CrHfC in P3m1 (same cell size and shape as HfMoC) was studied in PBEsol, where its ħω_p,c equals 2.629 eV, its ⟨ρλ⟩ (orientational average) equals 11.49 10⁻¹⁶ Ω m², its ρ$_{0λ}$ within the basal plane equals 10.15 10⁻¹⁶ Ω m² and its ρ × λ parallel to the c axis equals 15.61 10⁻¹⁶ Ω m².
Within PBEsol+D3(BJ)-ATM, KLaHf2O6 in P4/mmm is found to have an E$_{f}$ of -3.36 eV per atom.
InZr$_{2}$B in P6$_{3}$/mmc was studied in PBEsol, where its cell volume per atom equals 19.2 A^3/atom.
Within PBEsol, PbHgSe$_{2}$ in P3m1 is found to have a cell volume per atom of 33.4 A^3/atom.
NbHfN$_{2}$ in Pmmn was studied in PW91, where its mean density of states in a window of roughly ±0.4 eV centred on E$_{F}$ equals 0.340 states/eV per atom.
ordered MoS$_{0.25}$Se$_{1.75}$ in P3m1 ((0001) in-plane biaxial strain of +2%, no out-of-plane cell relaxation) was studied in GFN1-xTB (tight binding), where its calculated smallest direct gap equals 0.475 eV.
YAlN2 in R-3m was studied in LDA, where its hole eff. mass (directional harmonic avg.) equals 0.461 mₑ.
ordered Hf$_{2.5}$Zr$_{2.5}$Pt$_{3}$ in Amm2 ((001)-plane biaxial strain: +0.5%) was studied in r²SCAN, where its lattice parameter a equals 5.361 angstrom, its lattice parameter b equals 14.32 angstrom, its lattice constant c equals 8.162 angstrom, its mass per unit volume equals 13.36 g/cm3, its average distance from each atom to its closest neighbor equals 2.771 angstrom and its minimum distance from Zr to its nearest neighbors equals 2.678 angstrom.